Simulation summary

Q: What does detailed balance with unit sticking on RPBE//rev-vdW-DF2 give for MoCl₅ on the (111) surface of molybdenum (remark: the same calculation in rev-vdW-DF2 missed its lab check on binding energies; some starts fell apart, so it may be short-lived)?
A: The log10 of the desorption rate constant in s⁻¹ at 200 °C is -33.8, the log10 of the desorption rate constant in s⁻¹ at 300 °C is -24.8 and the log10 of the desorption rate constant in s⁻¹ at 400 °C is -18.4.

Task: estimate the LAK on r²SCAN geometries result for an O atom (bonded to 1 In and 3 Zn at 1.98 to 2.05 Å) in a-InGaZnO₄ at a low density of 5.53 g/cm³ (defect-free, quenched sample 8) (remark: such values missed their lab check; a learned potential made the glass; the sign means little, as η is near 1).
Answer: ¹⁷O quadrupole coupling constant (C_Q) 2.83 MHz

Task: estimate the harmonic transition-state theory on rev-vdW-DF2 result for the reaction cyclo[CH(O)CHCHCHCH]* → (Cp)* + O* on Rh(111) precovered with 9.9 O per nm² (1.01 nm² cell) (remark: this method missed its lab check on clean surfaces' barriers; the layer rearranges into a higher form than its reference, and a lower one may exist; the search may have missed a lower arrangement of the layer).
Answer: 200 °C forward rate constant, log10(k/s⁻¹) 1.4, 300 °C forward rate constant, log10(k/s⁻¹) 3.6, 400 °C forward rate constant, log10(k/s⁻¹) 5.1 and log₁₀(k_−1/s⁻¹), reverse step, per site with θ = 1 for each reacting adsorbate, T = 300 °C 1.1

Q: What does rev-vdW-DF2 give for the saddle point for C migration into the Ir(111) surface (1.7 C atoms/nm², between its most stable site on the surface and that up to 2.15 Å deep)?
A: The frequency ν of the softer of the two C vibrations perpendicular to the diffusion path, host held fixed is 565 cm⁻¹ and the C vibrational frequency (higher of two transverse modes, frozen lattice) is 840 cm⁻¹.

Q: What does CCSD(T)//ωB97X-D3(BJ) give for gaseous TeOF2 (name: difluorooxotellurium) (remark: not checked against measurements)?
A: The first vertical ionization energy is 11.65 eV, the adiabatic ionization energy (AIE) is 11.16 eV, the vertical electron affinity is 0.53 eV and the vertical detachment energy of the anion is 3.35 eV.

Q: What does vdW-DF2 give for H₂S at bare θ-TaN(0001) with Ta termination (coverage 1.12 per nm², intact) (remark: the same calculation in r2SCAN+rVV10 missed its lab check; the surface is metastable, as it has a lower form; at best metastable, as a reacted form is lower in r2SCAN+rVV10)?
A: The adsorption energy, defined as E(adsorbate/surface) − E(surface) − E(free adsorbate) is -0.95 eV.

Q: What does r²SCAN ΔSCF on r²SCAN+rVV10 geometries give for a surface N atom (bonded to N and 2 Si; 1.9 Å below the adsorbate-free surface's top heavy atom) beside adsorbed atomic O on clean (0001) surface of β-Si₃N₄ (coverage 0.67 per nm²) (remark: its lab check passed, but had no case like this; the surface is metastable, as it has a lower form; a bond of the surface opens)?
A: The N 1s XPS peak position on a binding-energy scale zeroed at the adsorbate-free surface's vacuum level and calibrated with one measured line is 403.56 eV, the ΔE_B(N 1s) relative to the substrate line is 0.92 eV, the N 1s CLS in the initial-state approximation, relative to the substrate peak is 0.68 eV and the relaxation contribution to the N 1s chemical shift with respect to the substrate peak is 0.24 eV.

Task: estimate the ωB97X-D3(BJ) result for gaseous WF5(NHtBu)⁻ (doublet, anion of: (tert-butylamido)pentafluorotungsten).
Answer: W Hirshfeld charge 0.66 e, minimum Hirshfeld atomic charge q(F) -0.34 e, most positive fluorine Hirshfeld atomic charge -0.26 e, Hirshfeld charge on the tert-butylamido ligand -0.24 e, W Hirshfeld spin population 0.79 and minimum F atomic spin population (Hirshfeld) 0.00

Task: estimate the PBE0-D3(BJ)//ωB97X-D3(BJ) result for the gas-phase dissociative electron attachment e⁻ + Ir(hfac)(C2H4)2 → Ir(hfac)(C2H4)⁻ + C2H4 (hfac: hexafluoroacetylacetonato) (remark: not checked against measurements).
Answer: thermodynamic energy threshold E_thr at 0 K 0.40 eV

Task: estimate the ωB97M-V//ωB97X-D3(BJ) result for gaseous Fe(O2CH)⁺ (cation of: (formato)iron).
Answer: ground-state 2S + 1 value 5

Q: What does HSE06 give for an O interstitial complexed with an O interstitial in bixbyite In₂O₃ [Ia3̄] (in its lowest form at each charge) (remark: not checked against measurements)?
A: The Fermi level above E_V at which the stable charge state changes between 0 and -2, for a hydrostatic volume change of -1.5% is 2.425 eV, the Fermi level above E_V at which the stable charge state changes between 0 and -2, for a hydrostatic volume change of +1.5% is 2.395 eV, the ε(0/-2) − E_VBM at -2% (001) biaxial strain, lowest-energy orientation is 2.410 eV, the ε(0/-2) − E_VBM at +2% (001) biaxial strain, lowest-energy orientation is 2.375 eV, the Fermi level above E_V at which the stable charge state changes between 0 and -2, for the lowest-energy defect orientation at -1% strain under uniaxial stress along [110] is 2.415 eV and the Fermi level above E_V at which the stable charge state changes between 0 and -2, for the lowest-energy defect orientation at +1% strain under uniaxial stress along [110] is 2.422 eV.

Q: What does rev-vdW-DF2 give for Hf_Te in free-standing monolayer 2H-MoTe₂ (remark: such values missed their lab check)?
A: The donor level (+/0) above E_v is -0.05 eV, the donor level (+/0) below E_c is 1.16 eV and the (+1/0) charge transition level relative to the vacuum level is -5.13 eV.